Computed values

With r2SCAN+rVV10, we obtain for the etch step (*Ge)GeF3 + H2O(g) → *GeH + GeF3(OH)(g) (H2O breaking the last Ge-Ge back bond) on Ge(111) with a monolayer of H (one on each outermost Ge atom) (1.25 nm² supercell) a Ge-O distance at the transition state (a bond that the reaction forms) of 1.87 Å, a Ge-H distance at the transition state (a bond that the reaction forms) of 1.81 Å, a scissile O–H bond length in the transition structure of 1.30 Å, a scissile Ge–Ge bond length in the transition-state geometry of 2.86 Å and a lower bound on the imaginary frequency of the transition state of 1216 cm-1.
With PBEsol on r2SCAN geometries, we obtain for Sc migration by the vacancy mechanism in TaSi2 (P6222) (on Ta's site, paired with a vacancy of Ta) (remark: not checked against measurements; an upper bound; activation energies built on it missed their lab check) an activation energy for migration in the [001] direction of 5.74 eV, an upper bound on the 3D migration barrier of 5.75 eV and an E_saddle,max (solute hops) − E_min (solute–vacancy pair) of 5.74 eV.
With r2SCAN, we obtain for an In atom (bonded to 5 O at 2.05 to 2.36 Å) in a-InGaZnO4 model prepared by cooling at 3 K/ps (quenched structure 6, no defects) (remark: such values missed their lab check, which had only other elements; a learned potential made the glass) an indium-115 quadrupolar coupling C_Q of 200 MHz and an asymmetry parameter of the nuclear quadrupole interaction of 0.51.
Calculations on the reaction MoBr4* + SiH3* → MoBr3* + SiH3Br* on Si-terminated hexagonal MoSi2(10-11) with r2SCAN+rVV10//rev-vdW-DF2 (remark: this method puts whole depositions too far uphill; the surface itself rearranges) yield a reaction energy for separately adsorbed reactants and products of 0.76 eV.
Calculations on the reaction O-H* + AlMe3 → O-AlMe2* + CH4 (first ligand exchange) on (0001)-oriented α-Al2O3 with a hydroxylated surface, 15.3 bridge-bonded OH per nm² (surface cell area 1.37 nm²) with r2SCAN+rVV10 (remark: not checked against measurements) yield an energy of reaction from isolated reactants to isolated products, at the best site identified of -2.67 eV.
Calculations on a Li substitutional in cubic diamond (C) (N↑ − N↓ equivalent to 3 μB at q = 0 and 2 μB at q = -1) with r2SCAN (remark: the spin is unsure; such energies were too low in their lab check) yield an Eem for electron capture at q = 0 (vertical, if radiative) of 2.33 eV, a vertical optical transition energy for electron ionization at q = -1 of 2.64 eV, a vertical luminescence energy for valence-band hole capture, initial defect charge -1 of 1.71 eV and an E_abs for hole photoemission to the valence band from q = 0 (vertical) of 2.02 eV.
Calculations on zb-AlN:Be,Sn with Be on 12.5% and Sn on 12.5% of cation sites (0 GPa, Al36Be6Sn6N48 quasirandom supercell, single configuration) with HSE06 on r2SCAN+rVV10 geometries (remark: not checked against measurements) yield a ΔE vs. wurtzite (B4) of 8.8 meV per formula unit.
Calculations on a Ga atom (bonded to 5 O; 3.37 Å from the defect) at an O vacancy (charge 0; the missing O was bonded to 1 Ga and 3 Zn; nearest metals Zn at 1.6 Å, Ga at 1.6 Å, Zn at 1.8 Å, Ga at 3.0 Å and Zn at 3.0 Å) in a-GaZnO (Ga:Zn = 1:1) with r2SCAN (remark: not checked against measurements; a learned potential made the glass; with the core hole its sign may differ) yield an initial-state Ga 1s binding energy relative to the average for gallium in the defect-free film of -0.22 eV and an initial-state contribution to the Ga 1s binding energy shift, referenced to the same atom with no defect present of -0.08 eV.